Simulation summary

PBE+D3(BJ) gives NbW2MoS8 in P3m1 (-3% biaxial strain in the (0001) plane) an a of 3.091 Å, a unit cell dimension c of 24.27 Å, a volumetric mass density of 6.722 g/cm3, a ⟨dNN⟩ of 2.400 Å, a shortest bond length from Mo to its first coordination sphere of 2.387 Å and a maximum distance from Mo to its first-shell neighbors of 2.387 Å.

PBE+U gives orthorhombic CsMnZrF7 in Cmcm, No. 63 an a of 6.744 Å, a lattice parameter b of 11.49 Å and a unit cell dimension c of 8.489 Å.